DFT results

According to r²SCAN+rVV10 with HSE06 band edges, cubic NbRuSb(110) deposited on tetragonal LuPO4(100) has a valence band offset (NbRuSb relative to LuPO4) of 4.54 eV and a conduction band offset (NbRuSb relative to LuPO4) of -2.76 eV. At the r²SCAN+rVV10 with HSE06 band edges level, trigonal Cs2PtC2(11-20) deposited on hexagonal BeO(0001)A shows a valence band offset (Cs2PtC2 relative to BeO) of 3.99 eV and a conduction band offset (Cs2PtC2 relative to BeO) of -4.09 eV. According to r²SCAN+rVV10 with HSE06 band edges, tetragonal RbAgO(110) deposited on tetragonal PrOI(001) (remark: 4f levels left out) has a valence band offset (RbAgO relative to PrOI) of 2.69 eV and a conduction band offset (RbAgO relative to PrOI) of 1.25 eV. At the r²SCAN+rVV10 with HSE06 band edges level, tetragonal ZnF2(101) deposited on trigonal Mg3Sb2(10-11) shows a valence band offset (ZnF2 relative to Mg3Sb2) of -5.05 eV and a conduction band offset (ZnF2 relative to Mg3Sb2) of 0.588 eV. At the r²SCAN+rVV10 with HSE06 band edges level, rhombohedral B6O(0001) deposited on monoclinic InNbO4(010) shows a valence band offset (B6O relative to InNbO4) of 1.71 eV and a conduction band offset (B6O relative to InNbO4) of -0.360 eV. According to r²SCAN+rVV10 with HSE06 band edges, cubic Si(100) deposited on tetragonal AlInP2(112) [zincblende (110)], coincidence cell 4 has a valence band offset (Si relative to AlInP2) of 0.449 eV and a conduction band offset (Si relative to AlInP2) of -0.622 eV. At the r²SCAN+rVV10 with HSE06 band edges level, cubic MgO(100) deposited on orthorhombic SrHfO3(010) shows a valence band offset (MgO relative to SrHfO3) of 0.174 eV and a conduction band offset (MgO relative to SrHfO3) of 1.12 eV. According to r²SCAN+rVV10 with HSE06 band edges, Pbcn CaNb2O6(100) on Fm-3m CaF2(110) has a valence band offset (CaNb2O6 relative to CaF2) of 1.97 eV and a conduction band offset (CaNb2O6 relative to CaF2) of -2.23 eV.